DFT results

Compound, Case, Theory, Remark, ¹¹⁵In NQCC (C_Q) [MHz]
amorphous InGaZnO4 (a-InGaZnO4), "In atom (bonded to 5 O; to 4 O without the defect; 3.61 Å from the defect) at an O vacancy (charge 0; the missing O was bonded to 1 In, 1 Ga and 2 Zn; nearest metals Ga at 1.8 Å, In at 2.3 Å, Zn at 2.5 Å, Zn at 2.5 Å and Zn at 3.2 Å)", LAK on r²SCAN geometries, "such values missed their lab check, which had only other elements; a learned potential made the glass", -266